DFT results

| compound | symmetry | system | theory | distance between tantalum and its closest atom in the bulk, charge +1 [Å] | Löwdin partial charge of Ta in the bulk for the +1 charge state [e] |
|---|---|---|---|---|---|
| CSi | P63mc, #186 | tantalum replacing silicon at the carbon-core 30° Shockley partial basal dislocation, 4H polytype, Burgers vector 1/3⟨1-100⟩, line along ⟨11-20⟩, glide plane (0001), core structure: glide set, with its core atoms paired along the line, one defect per 12.3 Å of line | r2SCAN meta-GGA | 2.02 | 1.27 |